Computed values

crystal	case	method	remark	result
an O vacancy near the interface of amorphous HfO2 on amorphous InGaZnO4	1.4 Å into the amorphous InGaZnO4 from interface 1, at a site bonded to 1 Ga + 2 Zn, Fermi level at the VBM of amorphous InGaZnO4, against O2 molecules	HISS	one site in one model; includes a wider rearrangement of the stack; the carrier is trapped on other atoms nearby; not converged with the cell's size; not checked against measurements	formation energy for a defect charge of +1 -1.59 eV; formation energy for a defect charge of 0 1.59 eV
OH-terminated α-cristobalite SiO2(101) with 4.9 single Si-OH groups per nm²	band of the O-H stretch of hydrogen-bonded OH bonded to Si (one mode per cell) at the reacting site after the step Mo(CO)6 → Mo(CO)5* + CO, 1.6 nm² surface cell	r2SCAN+rVV10	such values missed their lab check in r2SCAN+rVV10; the product may have lower forms; rough for a hydrogen-bonded group	0→1 transition wavenumber (Morse oscillator estimate) 3513 1/cm
silicon-I	Sb(Si)–Vac(Si), -2 charge state, S = 1/2, near-D3d symmetry	HSE06	probably depends on the cell's size; sensitive to the k-mesh	integrated spin density summed over all Sb sites 0.07 electrons; integrated spin density summed over all Si sites 0.93 electrons
hexagonal GaN (P63mc) with Sn substituting for 2.78% of the Ga atoms (1.2×10²¹ cm⁻³)	periodic dopants in charge state q = 0, undoped lattice parameters from r2SCAN, w/o SOC	r2SCAN	not checked against measurements	free-electron density normalized to the dopant density (n/N_dop) 1
anatase TiO2 with 1 Bi for Ti and 1 F for O in 8 formula units	lowest arrangement found, stress-free, space group Cm	r2SCAN+rVV10	not checked against measurements	smallest of the lattice parameters a, b and c 3.774 Å; intermediate unit-cell length 3.799 Å; length of the longest cell axis 10.235 Å; V_f.u. 36.69 Å^3; largest displacement magnitude u_max from ideal positions 0.79 Å
low-density amorphous InGaZnO4 (4.75 g/cm³)	O atom (bonded to 1 In, 1 Ga and 1 Zn; 2.70 Å from the defect) (the higher in coupling of 2 such) at an O vacancy holding one H (charge -1; as H on metal; the missing O was bonded to 1 In and 2 Ga; nearest metals Ga at 1.6 Å, Ga at 1.8 Å, In at 2.3 Å, Zn at 3.2 Å and Zn at 3.2 Å)	HSE06 on r2SCAN geometries	such values missed their lab check; a learned potential made the glass; metals trap two of the electrons, and in HSE06 such forms are almost never as stable as charge +1	C_Q (e²qQ/h) of ¹⁷O 5.49 MHz
perovskite-type CaHfO3	(001) layer biaxially strained by +3%, P21/m space group, pseudocubic a axis no longer than b	PBEsol on r2SCAN+rVV10 geometries	this method missed its lab check	high-frequency dielectric constant along a 4.47; optical dielectric constant along the b axis 4.43; optical permittivity ε_∞ along c 4.41
am-Al2O3 with 7.2 F per nm² of surface	reaction Al* + 3 F* + 3 C2H6(g) → Al vacancy + Al(C2H5)3(g) + 3 HF(g) at a top Al atom (originally bonded to 2 O and 2 F), 1.11 nm² supercell	rev-vdW-DF2//r2SCAN+rVV10	r2SCAN+rVV10 missed its lab check on which materials etch; one patch of a glass that a learned potential made; the surface is metastable, as it has a lower form	total reaction energy per atom removed 8.75 eV